Calculated properties

r2SCAN+rVV10 run on TiWO4 in Cmmm, (112) facet finished: surface energy per unit area = 1.59 J m-2